{"compound": "Pt2CoAl3", "space_group": "P4/mmm", "system": "+1.5% uniaxial strain along [110]", "method": "r2SCAN+SOC", "volume [Å3/atom]": 13.4}
{"compound": "CdZnGe2Bi4", "space_group": "#82", "method": "PBEsol", "remark": "without LO-TO splitting", "highest Γ-point phonon frequency [1/cm]": 185}
{"compound": "Sc2NiBi", "space_group": "#38", "method": "r2SCAN+rVV10", "volume [Å3/atom]": 20.8}
{"compound": "Rb2TiF6 (rubidium hexafluorotitanate(IV))", "space_group": "#225", "system": "keeping the Cs2TiF6 lattice", "method": "B3PW91", "strong-absorption edge at α = 10 × 10⁴ cm⁻¹ [eV]": 7.739, "power reflection coefficient at 589 nm [%]": 3.016, "n at 589 nm": 1.420, "imaginary refractive index (589 nm)": 0.000, "n at 193 nm": 1.579, "imaginary refractive index (193 nm)": 0.000}
{"compound": "HfZrTiO6", "space_group": "#156", "method": "rVV10", "average electron effective mass [m0]": 2.62}
{"compound": "MgZnSe2", "space_group": "#31", "method": "HLE17", "average electron effective mass [m0]": 0.23}
{"compound": "K2LaBiSe4", "space_group": "P2/m", "method": "GW (G₀W₀@HSE06)", "calculated energy gap [eV]": 2.85}
{"compound": "Ti3VAl2C2", "space_group": "#156", "method": "HSE06", "volume [Å3/atom]": 13.1}
{"compound": "HfPd2", "space_group": "#191", "method": "PBEsol", "lowest ω_opt(Γ) (< 0 if imaginary) [1/cm]": -64.94}
{"compound": "tetragonal perovskite strontium hafnium oxide", "system": "under biaxial strain of -0.75% in the (110) plane", "method": "PBEsol", "strain energy per atom [meV per atom]": 1.908, "mean in-plane normal stress in the tension-positive convention [GPa]": -3.058}
{"compound": "CuAuAl2S4", "space_group": "#82", "method": "RS-DDH", "calculated energy gap [eV]": 2.58}
{"compound": "Si2SnGe", "space_group": "#9", "system": "-2% strain applied along the [001] axis", "method": "MS-PBEl", "calculated lowest direct bandgap [eV]": 0.676}